DFT results

OFR2 run on ZrGeSb [P4/nmm, no. 129] finished: cell volume per atom = 20.8 Å³ per atom
HSE run on BaMn2SbAs [I4mm] (remark: not the ground state; doubtful: it relaxed to a cell whose proportions differ from the given one's by over 8%) finished: cell volume per atom = 27.4 Å³ per atom
HSE run on MgHgTe2 [P3m1] finished: cell volume per atom = 34.6 Å³ per atom
GGA-PBEsol run on Ag4C2S5O [P1] finished: cell volume per atom = 19.5 Å³ per atom